DFT results

Calculations on HCOO(ads) on Cl-precovered Rh(211) with an Cl areal density of 5.6 × 10^14 cm⁻² (1.07 nm² surface supercell) with rev-vdW-DF2 yield a minimum adsorbate–surface O–Rh distance of 2.08 angstrom, a largest O-C bond length inside the adsorbate of 1.27 angstrom and an intra-adsorbate C–H bond length of 1.11 angstrom.